Computed values

crystal & case & method & remark & result \\
\hline
amorphous Al$_2$O$_3$ surface at a coverage of 7.2 OH per nm² & F atom (bonded to Ti; one of 3 alike) of intact adsorbed TiF4, 0.90 nm⁻² coverage & PBEsol ΔSCF on r²SCAN+rVV10 geometries & not checked against measurements; one small patch, and a learned potential made the glass; the surface is metastable, as it has a lower form; partly dissociated, with a bond stretched by over 18%; a bond of the surface opens & ΔBE(F 1s) vs. F bonded to Ti in TiF$_4$(g) -3.63 eV \\
amorphous 10:1:1 indium-gallium-zinc oxide & In atom (bonded to 5 O at 2.04 to 2.39 Å), defect-free, melt-quenched sample 1 & HSE06 on r²SCAN geometries & such values missed their lab check, which had only other elements; a learned potential made the glass; the sign means little, as η is near 1 & ¹¹⁵In C_Q -88 MHz \\
amorphous InGaZnO4 & O atom (bonded to 2 In and 1 Zn; 3.76 Å from the defect) at an O vacancy (charge 0; the missing O was bonded to 3 In and 1 Zn; nearest metals In at 1.5 Å, In at 2.0 Å, In at 2.4 Å, Zn at 2.5 Å and Zn at 3.1 Å) & LAK on r²SCAN geometries & such values missed their lab check; a learned potential made the glass & ¹⁷O C_Q 4.43 MHz \\
low-density amorphous SiO$_2$ & one Xe atom, at one supercell's bottleneck, ringed by 9 Si and 9 O atoms and centred 2.69 Å from the nearest atom of the empty host, with a closest Xe–O contact of 3.06 Å & rev-vdW-DF2 on r²SCAN+rVV10 geometries & not checked against measurements; the glass is a bond-switching model; the top is approximate, as no saddle converged & permeation energy barrier ΔE$_{perm}$ (top of the easiest pathway through the glass, with the free gas as zero) 0.33 eV; diffusion activation energy E$_D$ (maximum along the most favourable pathway through the glass, measured from the most stable site) 0.66 eV \\
bare TiSi$_2$(001) in the C54 phase & reaction Hf(OtBu)4 → Hf(OtBu)3* + OtBu* (Hf(OtBu)4 = tetrakis(tert-butoxo)hafnium), 1.57 nm² slab cell, gas phase at 10 Pa & transition-state theory on r²SCAN+rVV10 & this method missed its lab check on sticking probabilities; the saddle may be that of another motion; the slab has a lower form & log10 of the forward prefactor in s⁻¹ at 250 °C, with the adsorbed state as the initial state 13.7; base-10 logarithm of the unimolecular rate constant from the adsorbed state in s⁻¹ at 250 °C 5.9 \\
reaction Ru(CH2CHCH2)2(cod)(g) + 3/2 CH3OH(g) → Ru(s) + 14/3 CH3CHCH2(g) + 3/2 CO(g) & cod: 1,5-cyclooctadiene & ωB97M-V with measured sublimation enthalpies & this method missed its lab check & 298 K reaction enthalpy -0.35 eV \\
gas-phase dissociative electron attachment e⁻ + GaH(NMe2) → GaH⁻ + NMe2 & - & ωB97M-V//ωB97X-D3(BJ) & not checked against measurements & reaction threshold energy from thermochemistry at 0 K 1.49 eV \\
freestanding (011)-oriented ZrO$_2$ thin film 8 cation layers thick, cut from the ferroelectric orthorhombic Pca2_1 phase & polar axis along c, N substituted for O on the positive face and F for O on the negative face, 1 of each per 38 Å² cell & LDA on r²SCAN+rVV10 geometries & not checked against measurements & surface energy per unit area (mean of both faces, relative to the crystal and free HF and NH3 and H2O at 0 K) 1.84 J/m2; energy relative to the bulk monoclinic (P21/c) phase and free HF and NH3 and H2O at 0 K 582.4 meV per cation; bulk energy difference ΔE, parent phase minus monoclinic (P21/c) phase 40.1 meV per cation; vacuum level offset ΔE$_{vac}$ (positive polar face minus negative polar face) -0.05 eV \\